crystal	case	theory	remark	result
bare Mo(110)	reaction Mo(PhEt)2 → Mo(PhEt)* + PhEt* (Mo(PhEt)2 = bis(ethylbenzene)molybdenum), 1.12 nm² cell	r2SCAN+rVV10	not checked against measurements; a structure isn't fully relaxed	ΔE_rxn (separated reactants → adsorbed products) -5.14 eV
the reaction CH3CO* → CH3C* + O* on Ru(10-15)	-	rev-vdW-DF2	not checked against measurements	energy change of the surface reaction, each species adsorbed on its own -0.94 eV